{"compound": "aminated monoclinic HfO2(001), with 3.8 bridging NH2 and 3.8 bridging OH per nm²", "system": "reaction N-H* + MoO2Cl2 → N-MoO2Cl* + HCl (first ligand exchange), 1.06 nm² slab cell", "method": "ωB97M-V//r²SCAN+rVV10", "remark": "not checked against measurements", "adsorption energy prior to reaction, negative for binding [eV]": -2.00, "reaction energy from separated reactants to separated products [eV]": 0.14, "reaction energy ΔE, separated reactants → separated products, at the most favorable site found [eV]": -0.71, "energy of reaction from isolated reactants to adsorbed products, before any product desorbs [eV]": -0.47, "product desorption energy [eV]": 0.62}
{"compound": "overall reaction MoCl5(g) + (13/4) SiH3Cl(g) = MoSi2(s) + (5/4) SiCl4(g) + (13/4) H2(g) + (13/4) HCl(g)", "method": "optB88-vdW//rev-vdW-DF2", "remark": "this method missed its lab check, putting depositions too far uphill", "reaction energy from total electronic energies [eV]": -1.87, "Gibbs free energy of reaction at 200 °C and 1 bar partial pressure of each gas [eV]": -3.56, "Gibbs free energy of reaction at 300 °C and 1 bar partial pressure of each gas [eV]": -3.88, "Gibbs free energy of reaction at 400 °C and 1 bar partial pressure of each gas [eV]": -4.21}
{"compound": "α-alumina", "space_group": "R-3c", "system": "vacancy–Ge defect pair (VO–GeAl), charge state -2, total spin 1/2, approximate point group C1", "method": "PBEsol on HSE06 geometries", "spin population summed over all Al atoms [electrons]": 0.18, "spin population summed over all Ge atoms [electrons]": 0.47, "spin population summed over all O atoms [electrons]": 0.35}
{"compound": "P–K pair (neutral atoms, isolated)", "system": "lowest-energy state found, separate α and β spatial orbitals", "method": "scalar-relativistic CCSD(T)", "remark": "unlike r2SCAN's", "2M_S at R = 0.7 Å": 0.00}
{"compound": "low-density a-InGaZnO4 (ρ = 5.53 g/cm³)", "system": "O atom (bonded to 3 In and 1 Zn; 3.27 Å from the defect) at an O vacancy holding two H (charge +2; as one H on metal and a hydroxyl; the missing O was bonded to 1 In, 1 Ga and 1 Zn; nearest metals Zn at 1.9 Å, In at 2.1 Å, Ga at 2.7 Å, Zn at 3.4 Å and Zn at 3.4 Å)", "method": "LAK on r²SCAN geometries", "remark": "such values missed their lab check; a learned potential made the glass", "NQCC C_Q for ¹⁷O [MHz]": 1.36}
{"compound": "amorphous In-Ga oxide (In:Ga = 1:1)", "system": "O atom (bonded to 2 In and 1 Ga; 3.52 Å from the defect) at an O vacancy holding one H (charge -1; as H on metal; the missing O was bonded to 3 In; nearest metals In at 1.7 Å, In at 1.9 Å, In at 2.4 Å, Ga at 3.4 Å and In at 3.4 Å)", "method": "DFT-r2SCAN", "remark": "such values missed their lab check; a learned potential made the glass; metals trap two of the electrons, and in HSE06 such forms are almost never as stable as charge +1", "NQCC C_Q for ¹⁷O [MHz]": 4.43, "η (EFG)": 0.75}
{"compound": "an isolated pair of neutral C and Ba atoms", "system": "lowest electronic state found, positive if the Ba end is positive", "method": "scalar-relativistic r²SCAN", "dipole moment at R = 0.45 Å [D]": 4.04, "dipole moment at R = 0.5 Å [D]": 3.30, "dipole moment at R = 0.6 Å [D]": 1.66, "dipole moment at R = 0.7 Å [D]": -1.46, "dipole moment at R = 0.8 Å [D]": 0.19, "dipole moment at R = 0.9 Å [D]": 1.85}
{"compound": "[Cd(C3H2O4)(H2O)6](aq)", "system": "distorted capped trigonal prismatic, singlet, ligand bound by 1 carboxyl O; ligand, in any protonation state: malonate", "method": "B3LYP-D4/C-PCM with no outer waters", "oxygen–hydrogen bond length for the most positive hydrogen [Å]": 0.971, "vibrational zero-point energy [kJ mol⁻¹]": 524.8, "co-ordination number of the cadmium centre": 7}
{"compound": "gas-phase reaction Al(N(CH3)2)2(CH3O) → AlH(N(CH3)2)(CH3O) + CH3NCH2", "method": "transition-state theory on ωB97M-V//PBE0-D3(BJ) with Lindemann falloff", "remark": "this method missed its lab check on main-group rates", "log10(k/s⁻¹) at 300 °C and 100 Pa N2": -3.3}
{"compound": "w-AlN:(Be,O) with Be substituting 8.33% of cations and O substituting 8.33% of anions", "system": "zero external stress, random alloy modelled by one Al44Be4N44O4 SQS, no domain walls", "method": "DFT (LDA)", "remark": "not checked against measurements", "e33 [C m⁻²]": 1.81, "e31 [C m⁻²]": -0.33, "e15 [C m⁻²]": -0.25, "e31,f [C m⁻²]": -0.83}
{"compound": "β-silicon nitride", "space_group": "P63/m", "system": "substitutional As on the N site (AsN), 3-fold Si-coordinated N site, mean distance 1.74 Å, total magnetic moment 1 μB for q = +1 and 0 μB for q = 0, metastable configuration for q = +1", "method": "DFT-HSE06", "remark": "one charge is never the lowest (negative U); such energies were too low in their lab check", "vertical photoluminescence energy for electron capture at charge +1 [eV]": 3.45, "vertical excitation energy from the VBM to the defect level, initial charge state +1 [eV]": 2.32}
{"compound": "amorphous SiO2 with 4.1 OH per nm²", "system": "reaction O-H* + O-Si(SiCl3)Cl2* → (O)2Si(SiCl3)Cl* + HCl (later ligand exchange; following O-H* + Si2Cl6 → O-Si(SiCl3)Cl2* + HCl; the grafted Si is bonded to one O of the surface; SiCl3 = trichlorosilyl), 1.45 nm² cell", "method": "HSE06-D3(BJ)//r²SCAN+rVV10", "remark": "r2SCAN+rVV10 missed its lab check on barriers; may be largely strain; one patch of a glass that a learned potential made", "ΔE‡ [eV]": 1.80, "reverse activation barrier measured from the adsorbed final state [eV]": 0.97}